Computed values

With harmonic transition-state theory on RPBE//rev-vdW-DF2, we obtain for the reaction Ru(C2H5)Cp(CO)2* → Ru(CH3CH)Cp(CO)2* + H* on Ru(0001) precovered with 10.1 O per nm² (1.59 nm² cell) (remark: the barrier may be too high, as the path starts above the reactants' lowest state; may be too fast, as any rise to the separated fragments isn't counted) a log10 of the reactive sticking probability at 300 °C, assuming no blocking by the layer of -33.8. Calculations on scission of surface-bound CC(O)O into surface-bound CO2 and a carbon adatom on Mo(110) with rev-vdW-DF2 yield a transition-state C–C bond length for the bond being broken of 1.91 Å, a modulus of the imaginary harmonic frequency of the transition structure on a rigid slab of 465 cm^-1, a Q_ads^TS (Bader, net) of -1.84 e and an E_ZPE(TS) − E_ZPE(IS) of -0.07 eV. Calculations on an O atom (neighbours In at 2.09 Å (which has 5 O), In at 2.14 Å (5 O), In at 2.22 Å (5 O), In at 2.32 Å (5 O); 2.66 Å from the defect) at an O vacancy (charge +2; the missing O was bonded to 3 In; nearest metals In at 2.3 Å, In at 2.5 Å, In at 2.7 Å, Ga at 3.2 Å and Ga at 3.6 Å) in amorphous InGaZnO4 of low density (4.75 g/cm³) (1 eV broadening, energy scale calibrated to ZnO's measured peak) with r2SCAN with a full core hole (remark: such values missed their lab check; a learned potential made the glass) yield an O K-edge XANES onset energy at σ = 0.25 Mb of 531.46 eV, a centre of gravity of the oxygen K-edge X-ray absorption spectrum over 528–548 eV of 538.25 eV, a position of the 1st of 2 absorption peaks at the O K edge of 532.6 eV and an energy of the 2nd of 2 maxima in the oxygen K-edge X-ray absorption spectrum of 538.7 eV. With ωB97M-V/SMD//B3LYP-D4, we obtain for the first transition state in the aqueous cleavage of the Ge-O bond of GeH(GeH3)2-OH (a cluster model of germanium) by HF2⁻ (3 further explicit waters, etchant at 1 mol/L, associative path; at this point: Ge-F forms and 2 H transfers) a Ge-O Wiberg bond order (bond to the leaving group) of 0.63, an IAO-derived charge of the germanium center of 0.55 e, an IAO atomic charge on the departing O atom of -0.83 e and a forming-bond Ge–F Wiberg index of 0.09.